Calculated properties

With DFT-PBEsol, we obtain for CsK₂InCl₄ (P2/m) a Debye temperature from elastic constants of 171.7 K.
With DFT-PBEsol, we obtain for Sr2BeSb2 (Cmc21) a Debye temperature from elastic constants of 214.1 K.
Calculations on Rb2CdFCl3 (Immm) with DFT-PBEsol yield a Debye temperature from elastic constants of 187.9 K.
With DFT-PBEsol, we obtain for ordered Cs₀.₅K₀.₅ZnP (P-3m1) a Debye temperature from elastic constants of 295.1 K.
Calculations on MnPSe (Pmn21) with DFT-PBEsol yield a Debye temperature from elastic constants of 624.7 K.
With DFT (LDA), we obtain for PbSn₃Se₂S₂ (Cmmm) a Debye temperature from elastic constants of 259.1 K.
Calculations on NaRbTa2S4 (P-3m1) with DFT-PBEsol yield a Debye temperature from elastic constants of 352.8 K.
With DFT-HSE06, we obtain for VPt₂Ag (P4/mmm) a Debye temperature from elastic constants of 303.6 K.
With PET-OMat-S (machine-learned potential), we obtain for ordered Ba₀.₂₅Ca₀.₂₅Sr₀.₅Au₂ (C2/m) a Debye temperature from elastic constants of 124.8 K.
With DFT-HSE06, we obtain for ordered Hf₀.₅Ti₀.₅Ge₂ (Amm2) a Debye temperature from elastic constants of 397.9 K.
Calculations on ordered Ga₀.₂₅Al₀.₇₅As₀.₇₅Sb₀.₂₅ (R3m) with GFN1-xTB (tight binding) yield a Debye temperature from elastic constants of 274.8 K.
With DFT-PBEsol, we obtain for CaZn₃W₄O₁₆ (P2) a Debye temperature from elastic constants of 356.6 K.